DFT results

According to revPBE, H-phase Ti$_2$CS has a longitudinal speed of sound of 8.65 km/s, a transverse speed of sound of 5.30 km/s and a Debye temperature of 745 K. In experiments on Ti2CS (P63/mmc), the longitudinal speed of sound is 8180 m/s (polycrystal), the transverse speed of sound is 5248 m/s (polycrystal) and the Debye temperature is 611 K (211 MAX phase, calorimetric).

According to OFR2, palladium has a longitudinal speed of sound of 4.66 km/s, a transverse speed of sound of 2.04 km/s and a Debye temperature of 276 K. Experiment gives Pd (Fm-3m) a longitudinal speed of sound of 4.64 km/s (cubic, 0 K), a transverse speed of sound of 2.005 km/s (cubic, 0 K) and a Debye temperature of 283 K (calorimetric, low-temperature specific heat).